Formula	Symmetry	Case	measured	Theory	Remark	Result
VMoS5	I4mm	-	-	vdW-DF-C09	-	ΔE_f -0.32 eV/atom
TaPdGe	P4/nmm	-	-	vdW-DF-cx	-	density of states within about 0.2 eV of the Fermi energy 0.646 states/eV per atom
Ru5Ir	P-6m2	-	-	DFT (PBEsol)	-	ΔE_f -0.02 eV/atom
PbGe	I-4m2	-	-	r2SCAN meta-GGA	-	ΔE_f 0.34 eV/atom
molybdenum(IV) sulfide	-	2D sheet, uniaxial ΔL/L_0 = -1.6% along the in-plane direction orthogonal to a shortest lattice vector	-	DFT (PBEsol)	without LO-TO splitting	highest optical phonon frequency at Γ 475 cm⁻¹
TiReS3Te	P3m1	-	-	r2SCAN meta-GGA	-	calculated E_gap 0.00 eV
GeSi2O6	C222	under biaxial strain of +2.4% in the (001) plane	-	CHGNet 0.3.0 (machine-learned potential)	-	strain energy per atom 5.215 meV atom⁻¹; half-trace of the in-plane stress tensor (compression negative) 2.394 GPa
silver bismuth disulfide	R-3m	ε_[11-20] = +2.4%, uniaxial	unstrained AgBiS2 (matildite, P-3m1): density = 6.9 g/cm³ (specific gravity of mineral); unstrained AgBiS2 (β, matildite, R-3m): a = 4.07, c = 19.06 Å	DFT (PBEsol)	-	cell length c 18.27 Å; crystal density 7.411 g/cc; mean nearest-neighbour (NN) spacing 2.714 Å; shortest center-to-vertex distance in the Bi coordination polyhedron 2.824 Å; maximum first-shell bond length around bismuth 2.838 Å; mean ε_trans -0.922 %
SrFePO5	C2	-	-	PBE+U	-	ΔE_f -2.64 eV/atom
Pb3SnS4	P4/mmm	under biaxial strain of +2.4% in the (110) plane	-	DFT (PBEsol)	-	average volume per atom 26.3 Å3/atom
Na2TaNbO6	R3	+1.5% biaxial strain in the (0001) plane	-	DFT (PBE)	-	lattice strain Δd/d_0 of the (0001) planes -0.900 %
Cs3LiGe4	Pnma	-	-	PET-OMat-S+D3(BJ) (machine-learned potential)	-	VRH shear modulus G 6.46 GPa; VRH Young's modulus 16.91 GPa; Poisson's ratio (Voigt–Reuss–Hill average) 0.309; longitudinal sound velocity v_l (polycrystalline) 2.357 km s⁻¹; isotropic aggregate V_S 1.239 km s⁻¹; elastic Debye temperature θ_D 126.9 K